Simulation summary

surface reaction CH3CH2I_ads → C2H5_ads + I_ads on Mo(110) with 10.7 × 10¹⁴ cm⁻² of preadsorbed O, 1.12 nm² of surface per periodic cell / rev-vdW-DF2 (remark: the layer has a lower arrangement that the search missed; the barrier may be too high, as the path starts above the reactants' lowest state; the layer rearranges into a higher form than its reference, and a lower one may exist) / C–I distance in the transition state, breaking bond 2.87 Å / magnitude of the imaginary vibrational wavenumber at the saddle point, slab kept rigid 149 cm^-1 / q_Bader(ads) at the TS -0.08 e / zero-point energy correction to the forward activation energy -0.09 eV
decomposition of CH3CH2I* to C2H5* + I* on the (0001) surface of ruthenium precovered with ethylbenzene at 1.3 molecules per square nanometer, 1.59 nm² cell, PhEt: ethylbenzene / rev-vdW-DF2 / C–I distance in the transition state, breaking bond 2.72 Å / magnitude of the imaginary vibrational wavenumber at the saddle point, slab kept rigid 301 cm^-1 / q_Bader(ads) at the TS -0.18 e / zero-point energy correction to the forward activation energy -0.10 eV